Q: What does PBEsol on rescaled r²SCAN geometries give for an additional F atom in a-Ti42C17N41 (single amorphous cell, rate-limiting saddle of the minimum-barrier percolation path, nearby Ti at 2.05, 2.13, 2.28 and 2.36 Å, without ZPE correction) (remark: not checked against measurements; the glass itself settled at a site, which makes this unsure; a most stable site has a host atom moved to another place, and a lower one may have been missed; for H in metallic glasses such barriers are mostly above the measured ones; a learned potential made the glass)?
A: The diffusion activation energy E_D is 2.21 eV.

Task: estimate the PBEsol on rescaled r²SCAN geometries result for an additional F atom in a-Ta50C25N25 (in one cell, at the highest saddle of the easiest endless path, with nearby atoms Ta 2.10, Ta 2.19, Ta 2.24, C 2.36, Ta 2.40, Ta 2.57 Å away, without zero-point energy) (remark: not checked against measurements; the glass itself settled at a site, which makes this unsure; a most stable site has a host atom moved to another place, and a lower one may have been missed; for H in metallic glasses such barriers are mostly above the measured ones; a learned potential made the glass).
Answer: diffusion activation energy E_D 2.32 eV